{"formula": "a single Cu adatom on Ru(0001) under 3% of biaxial compression", "xc": "r2SCAN+rVV10", "distance to the nearest Ru atom (at the easiest hop's saddle) [Å]": 2.43, "height above the clean surface's outermost atom (at the easiest hop's saddle) [Å]": 2.01, "Bader charge (at the easiest hop's saddle) [e]": 0.11, "magnitude of its Hirshfeld spin moment (at the easiest hop's saddle) [μB]": 0.00}